First-principles data

| Compound | Symmetry | System | Functional | Remark | Relaxation volume (charge 0) [Å³] | Slope of the formation energy with tensile biaxial strain in the (001) plane (charge 0) [meV/%] | Slope of the formation energy with tensile strain under uniaxial stress along [100] (charge 0, minimum over orientations) [meV/%] | Slope of the formation energy with tensile strain under uniaxial stress along [100] (charge 0, maximum over orientations) [meV/%] |
|---|---|---|---|---|---|---|---|---|
| α-quartz germania | P3121, no. 152 | hydrogen–nitrogen complex (H_i–N_O), in its lowest form at each charge | r2SCAN | not checked against measurements | 4.2 | -15 | -24 | 4 |